theta-Al2O3 (C2/m), O-site N, charge +2, spin 1/2, on the O site with 3 Al at a mean 1.83 Å, about C1 symmetry, nucleus: Al with 4 O at 1.72 to 1.85 Å, 2.7 Å from the atom with the most spin
functional: hybrid DFT (HSE06)
²⁷Al quadrupolar coupling constant: 13.6 MHz
electric field gradient asymmetry parameter: 0.31
Voronoi spin population of the atom: 0.001 electrons
atomic p spin population ρ_p (PAW sphere): -0.001 electrons
integrated d spin density inside the atomic PAW sphere: 0.001 electrons